Computed values

tetragonal AuHfSiP (#129) was studied in PET-OMAD-S (machine-learned potential) (remark: without LO-TO splitting), where its top zone-centre optical mode equals 304 cm⁻¹.
Within PET-OMat-S (machine-learned potential), cubic Ta3HfC4 (#221) (remark: without LO-TO splitting) is found to have a top zone-centre optical mode of 631 cm⁻¹.